DFT results

Ac₅Mg₂AlSi₂N₁₀ in No. 11 | r²SCAN+rVV10 | ΔHf -1.4 eV/atom
Zn12ScHfTi4O7N11 in Pc | r2SCAN | ΔHf -1.3 eV/atom
CsTaN₂ in No. 122 | r2SCAN | ΔHf -1.1 eV/atom
OsPtAg in No. 166 | r2SCAN | ΔHf 0.0 eV/atom
ThScAl in P4mm | r2SCAN | ΔHf -0.2 eV/atom
CaEu₄C₃P₂ in No. 62 | r2SCAN | ΔHf -0.8 eV/atom
NdNiGa in No. 129 | r2SCAN | ΔHf -0.6 eV/atom
Sc₃ON₂ in No. 12 | r2SCAN | ΔHf -2.6 eV/atom
PtThTe in P4/nmm | r²SCAN+rVV10 | ΔHf -1.3 eV/atom
Bi2O2Te in I4/mmm | r²SCAN+D4 | ΔHf -1.0 eV/atom
Ca₈Ni₁₅SiO₂₄(O₂)₈ in No. 6 | r²SCAN+U | ΔHf -1.5 eV/atom
La₂MgGe₂ in No. 127 | r2SCAN | ΔHf -0.9 eV/atom
CuGa in No. 194 | r²SCAN+rVV10 | ΔHf 0.0 eV/atom
CsPd₄Zn₂As₂ in No. 123 | r²SCAN+rVV10 | ΔHf -0.5 eV/atom
VBO4 in I-4 | r²SCAN+rVV10 | ΔHf -2.5 eV/atom
Bi₃Ga₂IrO₉ in No. 147 | HSE06+D3 | ΔHf -1.3 eV/atom